Task: estimate the PET-OMat-S (machine-learned potential) result for MgHfCo2 [Fm-3m].
Answer: heat of formation -0.23 eV/atom